First-principles data

Crystal; Symmetry; Functional; Remark; E_form [eV atom⁻¹]
hexagonal Fe3PbSn2; P6/mmm; rev-vdW-DF2; not the ground state; 0.09